First-principles data

rupture of the Si–N linkage upon H2F3⁻ attack on SiF3–NHSiH3 (a molecular model of silicon nitride) in aqueous media, explicit solvation by 3 further H2O, 1 mol dm⁻³ etchant, associative mechanism as an alternative to the lowest route found; LC-ωPBE-D3(BJ)/SMD//B3LYP-D4 (remark: this method missed its lab check; ωB97M-V's Si-N barriers are far below those from measured etch rates); Gibbs energy barrier at 25 °C (largest rise from the reactants or any minimum reached first): 42.1 kJ/mol